Compound	Symmetry	Functional	Electron effective mass m* [mₑ]
HfSi3C4	P-4m2	GGA-PBEsol	0.38